Simulation summary

Formula & Case & Method & Remark & Result \\
\hline
dissociation of adsorbed CHCOH into adsorbed CCOH and H on Ir(211) & - & optB88-vdW//rev-vdW-DF2 & the same calculation in rev-vdW-DF2 missed its lab check & Ea from the adsorbed reactant 0.70 eV; saddle-point energy with respect to the gaseous reactant -3.19 eV \\
adsorbate-free Cu(111) surface & ordered monolayer of the carboxylic acid C5H10O2 (R-COOH → RCOO* + ½ H2, R = butyl) & rev-vdW-DF2 & not checked against measurements; a small difference, which magnifies errors & energy change per molecule added on taking the packing density from 3.64 to 4.55 per nm² (negative if energy is released) -0.9 eV; energy change per molecule added on taking the packing density from 4.55 to 5.21 per nm² (negative if energy is released) -0.6 eV \\
aqueous half-reaction [PtCl3(OH)3]²⁻ + 2 H⁺ + 2 e⁻ ⇌ [PtCl3(OH)]²⁻ + 2 H2O & - & ωB97M-V/SMD//B3LYP-D4 with no outer waters & this method missed its lab check; the method's mean absolute error on like measurements is 0.49 V & standard half-cell reduction potential versus SHE 1.16 V \\
an O vacancy near the interface of amorphous SiO2 on amorphous InGaZnO4 & 0.7 Å into the amorphous InGaZnO4 from interface 2, at a site bonded to 1 In + 1 Si + 1 Zn & HSE06 & one site in one model; one charge is only metastable; the glass itself may hold the carrier; a lower structure may be missing; this method missed its lab check; includes rebonding & ΔQ = (Σ mi ΔR_i²)^½ between charge states +2 and 0 15.8 amu^½ Å \\
a-Al2O3 with a surface OH coverage of 7.2 per nm² & reaction CHO2* + H* → H2 + CO2* at a full inhibitor layer of HCOOH (bound by HCOOH + OH* → CHO2* + H2O; 4.5 per nm²), A = 1.11 nm² per cell & transition-state theory on ωB97M-V//r2SCAN+rVV10 & r2SCAN+rVV10 missed its lab check on layers' densities and losses; one patch of a glass that a learned potential made; the initial surface has a lower form; the slab has a lower form; with estimated vibrations & log10 k_fwd (k_fwd in s⁻¹) at 250 °C -7.5 \\
gas-phase reaction HfBr4 + H2O → HfBr3(OH) + HBr & - & ωB97M-V//PBE0-D3(BJ) & not checked against measurements; the barrier from the reactants' complex may be much higher & one-step activation enthalpy at 298 K relative to the separated reactants 16.5 kJ mol⁻¹; Gibbs free energy of activation at 298 K and 1 bar (one step, relative to separated reactants) 55 kJ mol⁻¹; Gibbs free energy of activation at 500 K and 1 bar (one step, relative to separated reactants) 82 kJ mol⁻¹; Gibbs free energy of activation at 700 K and 1 bar (one step, relative to separated reactants) 108 kJ mol⁻¹ \\
5-layer stack of WS2 in AbA BcB CbC AcA CaC stacking & registry given bottom first, anions in caps & optB86b-vdW & not checked against measurements & average electrostatic potential at the atoms of layer 2 relative to those of layer 1 (layers numbered from the bottom) -49.8 mV; average electrostatic potential at the atoms of layer 3 relative to those of layer 2 (layers numbered from the bottom) 0.1 mV; average electrostatic potential at the atoms of layer 4 relative to those of layer 3 (layers numbered from the bottom) 57.0 mV; average electrostatic potential at the atoms of layer 5 relative to those of layer 4 (layers numbered from the bottom) -7.4 mV \\
interstitial O at the coincidence interface of tetragonal MoSi2(110) with Ru(0001) & one solute atom per 1.24 nm², matched at 7:19 surface cells, rotated by 4.2°, Ru strained by 1.6% and 1.3% & RPBE & the same calculation in r2SCAN missed its lab check; an idealized interface, with no sites tried inside the Ru; the conductor would break within itself first & solute-induced change in the work of separation per solute atom in the Rice-Wang model, solute on the Ru side after fracture (negative = embrittling) -2.88 eV \\
non-crystalline Al2O3 layer over a non-crystalline InGaZnO4 underlayer & O atom (bonded to 2 Ga at 1.88 to 1.98 Å and 1 Zn at 1.97 Å; 2.9 Å from the defect's centre; 2.6 Å into the amorphous InGaZnO4 from the interface) at a Ga vacancy with added 2 H (charge -1; 2.0 Å into the amorphous InGaZnO4 from the interface) in a stack & HSE06 & one small model of the interface; includes a wider rearrangement of the stack; a lower structure may be missing & ground-state IAO charge of O -0.93 e \\
dried amorphous SiO2, with strained, exposed Si and 1.4 free OH per nm² & aniline adsorbed, 1.45 nm² cell, gas at 10 Pa & transition-state theory on rev-vdW-DF2//r2SCAN+rVV10 & not checked against measurements; one patch of a glass that a learned potential made; the slab has a lower form & log10 of the equilibrium fractional coverage by the intact molecule at 250 °C, ignoring reactions -0.2 \\
unsupported 6-cation-layer (001) slab cleaved from ferroelectric o-Hf0.5Zr0.5O2 (Pca21) & polar axis ∥ c, alternating Hf/Zr planes, 4 H2O added per face per 26 Å², +/− faces from as-cut P & r2SCAN+rVV10 & not checked against measurements; the film left that phase as it relaxed, and what it became depends on the search & bond length averaged over cation layer 1 counting inward from the face toward which the polarization points 2.125 angstrom; bond length averaged over cation layer 2 counting inward from the face toward which the polarization points 2.121 angstrom; bond length averaged over cation layer 3 counting inward from the face toward which the polarization points 2.118 angstrom; bond length averaged over cation layer 4 counting inward from the face toward which the polarization points 2.118 angstrom; bond length averaged over cation layer 5 counting inward from the face toward which the polarization points 2.121 angstrom; bond length averaged over cation layer 6 counting inward from the face toward which the polarization points 2.125 angstrom \\
intermediate in the aqueous oxidation of the Ge-H bond of Ge(SiH3)F2-H (a cluster model of SiGe) by HO2⁻ & 3 further explicit waters, etchant at 1 mol/L, multistep oxidation; at this point: adduct & ωB97M-V/SMD//B3LYP-D4 & - & bond order (Wiberg) of the Ge–H linkage to the departing fragment 0.91; IAO-derived charge of the germanium center 1.06 e; IAO atomic charge on the departing H atom -0.11 e; Wiberg bond order (WBO) of the new germanium–oxygen bond 0.65 \\
V_O–H complex near the a-Al2O3/a-InGaZn4O7 interface & d_int = 2.2 Å (in a-InGaZn4O7, from interface #1) & HISS & one site in one model; the passivant doesn't stay bonded at the defect; not checked against measurements & binding energy with respect to atomic H (positive = exothermic binding), q = +1 → +1 3.24 eV; detachment energy of hydrogen as a free atom when the Fermi level lies at the conduction band edge of amorphous InGaZn4O7 2.09 eV \\
rutile tin(IV) oxide & Fe_i, charge state +3, 5 unpaired electrons & HSE06 & - & on-site force constant of Fe along the softest direction 6.9 eV/Å²; middle eigenvalue of the on-site force-constant matrix of Fe 15.2 eV/Å²; largest eigenvalue of the on-site force-constant matrix of Fe 35.7 eV/Å² \\
Cl adatom on H-terminated Ge(111) (one H per top-layer Ge atom) & surface coverage 0.80 /nm² & RPBE-D3//r2SCAN+rVV10 & not checked against measurements; at best metastable, as a reacted form is lower in r2SCAN+rVV10; a bond of the surface opens & Ead (negative values indicate attraction to the surface) -1.41 eV; E(adsorbate/surface) − E(surface) − ½E(Cl2) -0.11 eV \\
the gas-phase dissociative electron attachment e⁻ + BH2(CF3) → BH(CF3) + H⁻ & - & B2GP-PLYP-D3(BJ)//ωB97X-D3(BJ) & not checked against measurements & thermodynamic threshold energy at 0 K 3.98 eV \\
Si + Os system (two neutral atoms in free space) & lowest state found, head-on (180° c.m. scattering), c.m. energies & scalar-relativistic r2SCAN & not checked against measurements; lacks spin-orbit coupling, which matters here & distance of closest approach r0 at E = 1 eV 1.648 angstrom; distance of closest approach r0 at E = 3 eV 1.594 angstrom; distance of closest approach r0 at E = 10 eV 1.467 angstrom; distance of closest approach r0 at E = 30 eV 1.280 angstrom; distance of closest approach r0 at E = 100 eV 1.029 angstrom \\
reaction PF* → F* + P* on Mo/N-terminated β-Mo2N(001) & - & r2SCAN+rVV10//rev-vdW-DF2 & not checked against measurements & ΔrE for separately adsorbed species -1.37 eV \\
bare Ru(0001) & full inhibitor layer of 3-hexyne (bound by hexyne → C6H9* + ½ H2), 1.57 nm² cell, 3.2 molecules per nm² & r2SCAN+rVV10 & - & work function Φ 3.38 eV \\
monoclinic hafnium(IV) oxide & S_O, O site type: 3 × Hf at mean 2.08 Å, spin polarization 1 μB at q = +3 and 0 μB at q = +2 & HSE06 + one-dimensional multiphonon theory & it has rearranged away from the named sites; one charge is never the lowest (negative U); the host also self-traps holes; the repulsion is overstated; such values missed their lab check badly, and real capture can be far faster & hole capture cross-section σp at 300 K via direct multiphonon emission, defect charge q = +2 before capture 7.7e-23 cm²; hole capture cross-section σp at 150 K via direct multiphonon emission, defect charge q = +2 before capture 2.1e-24 cm²; hole capture cross-section σp at 450 K via direct multiphonon emission, defect charge q = +2 before capture 4.1e-22 cm²; hole capture coefficient Cp at 300 K by direct multiphonon capture, initial charge state +2 5.1e-16 cm³/s; local Arrhenius activation energy of the cross-section for capturing a hole at charge +2, near 300 K 0.12 eV \\
pair of neutral Sr atoms in vacuum & lowest state found, referenced to the free atoms & scalar-relativistic ωB97M-V & not checked against measurements & interaction potential at an internuclear distance of 2.2 Å 5.592 eV; interaction potential at an internuclear distance of 2.4 Å 3.921 eV; interaction potential at an internuclear distance of 2.6 Å 3.046 eV; interaction potential at an internuclear distance of 2.8 Å 2.370 eV; interaction potential at an internuclear distance of 3 Å 1.839 eV; interaction potential at an internuclear distance of 3.25 Å 1.066 eV \\
lone strontium (Sr) atom on free-standing monolayer hexagonal BN with a single B vacancy whose 3 surrounding atoms are O-substituted & relaxed adsorbed position, 71 atoms per periodic cell of the sheet & r2SCAN+rVV10 & - & ε_HOMO relative to E_vac on the atom's side -2.98 eV; LUMO energy relative to the vacuum level on the atom's side -1.76 eV \\
N_O defect in a-In-Ga-O (In/Ga = 1/2) & O site, original bond lengths Ga–O 1.85 Å, In–O 2.12 Å, In–O 2.19 Å, Ga–O 2.21 Å & HSE06 (relaxed in HSE06) & a learned potential made the glass; not checked against measurements, and a related check on crystals missed; one site in one model & energy of the oxygen vacancy filling reaction with half a molecule of N2 (defect charge 0 unfilled and -1 filled, Fermi level at the conduction band minimum, negative if favoured) -0.97 eV; energy of the oxygen vacancy filling reaction with half a molecule of N2 (defect charge +2 unfilled and -1 filled, Fermi level at the conduction band minimum, negative if favoured) -1.89 eV \\
cubic diindium trioxide & (Al_In–H_i) defect complex, charge +1, C1 symmetry, local vibrational mode: the 2nd highest of 4, a bend or wag of H across its bond to O & PBEsol at r2SCAN's lattice & - & harmonic wavenumber 967 cm^-1 \\
a free-standing (210) film of 3 cation layers cut from brookite (Pbca) TiO2 & indexed on a 9.2 × 5.4 × 5.1 Å cell, bare & PBEsol on r2SCAN+rVV10 geometries & not checked against measurements & specific surface energy (mean of both faces) 0.76 J m⁻²; abs. face-to-face vacuum-level offset 0.00 eV \\
InGaZnO4 with an amorphous structure & O atom (bonded to 1 In and 3 Zn at 1.92 to 2.22 Å), melt-quench model no. 8, without defects & r²SCAN & such values missed their lab check; a learned potential made the glass; the sign means little, as η is near 1 & ¹⁷O NMR quadrupolar coupling parameter C_Q -2.50 MHz; EFG asymmetry parameter η 0.95 \\
conversion of Al(CH3CH(CH2)CH3)* + H* to Al* + CH3CH(CH3)CH3* over IrAl(110) (Al/Ir-terminated) & - & r2SCAN+rVV10//rev-vdW-DF2 & the same calculation in rev-vdW-DF2 missed its lab check & ETS − EIS, with the reactants adsorbed separately as the initial state 1.88 eV \\
Pt(111) with 0.9 Cl per nm² on its terrace & etch step *Pt + *Cl → PtCl(g) (the Pt is an adatom, and takes Cl from the terrace), 1.07 nm² cell & r2SCAN+rVV10 & not checked against measurements; its electronic state is in doubt; the open-shell product is less sure & ΔEr for forming the separated products 4.17 eV; ΔE_des of the gaseous product 4.53 eV; energy to desorb the gaseous product from its lowest-energy adsorbed form found 4.67 eV \\
single Bi adatom on freestanding graphene with a trivacancy (V3) & - & rev-vdW-DF2 on r2SCAN+rVV10 geometries & the same calculation in r2SCAN+rVV10 missed its lab check & binding energy at the most stable site, relative to the free atom (positive = bound) 4.37 eV; transition-state energy relative to the isolated atom, for passage through the sheet -1.43 eV; relative energy of the deepest site (zero: adatom on pristine sheet) -4.19 eV; energy of the penetration transition state referenced to the adatom on the pristine sheet -1.25 eV \\
amorphous Si3N4 film surface with NH2 and NH site densities of 4.3 and 4.3 nm⁻², respectively & reaction N-H* + Ru(EtCp)2 → N-Ru(EtCp)* + EtCpH (Ru(EtCp)2 = bis(ethylcyclopentadienyl)ruthenium) at a full inhibitor layer of CF3COOH (bound by CF3COOH + NH2* → C2O2F3* + NH3; 3.4 per nm²), A = 1.16 nm² per cell & r2SCAN+rVV10 & not checked against measurements; its edge-sharing tetrahedra may be unusually reactive; one patch of a glass that a learned potential made; the slab has a lower form & apparent barrier (transition state vs. separated reactants) 3.25 eV; activation barrier relative to the adsorbed state 4.04 eV; transition-state energy difference between the inhibited and uninhibited surfaces (inhibited − uninhibited, each at its best site) 1.64 eV; reaction energy from the separated reactants to the adsorbed products 2.13 eV; overall reaction energy, separated reactants to separated products 2.47 eV \\
the reaction N2* → 2 N* on Si/Ti-terminated C54-TiSi2(131) (axes a < b < c) & - & harmonic transition-state theory on optB88-vdW//rev-vdW-DF2 & the same calculation in rev-vdW-DF2 missed its lab check on barriers & base-10 logarithm of the forward reaction rate constant in s⁻¹ at 200 °C 6.5; base-10 logarithm of the forward reaction rate constant in s⁻¹ at 300 °C 7.6; base-10 logarithm of the forward reaction rate constant in s⁻¹ at 400 °C 8.4; log10 kb (s⁻¹ per site, unit coverages) at 300 °C -14.1; log10 of the fraction of gas-phase collisions with the surface that lead to reaction at 300 °C -1.8 \\
an isolated pair of neutral Si and Fe atoms & lowest electronic state found, spin-unrestricted & scalar-relativistic r2SCAN & - & ⟨S²⟩(R = 1.1 Å) 0.00; ⟨S²⟩(R = 1.2 Å) 2.02; ⟨S²⟩(R = 1.3 Å) 2.03; ⟨S²⟩(R = 1.4 Å) 2.04; ⟨S²⟩(R = 1.5 Å) 2.07; ⟨S²⟩(R = 1.6 Å) 2.16 \\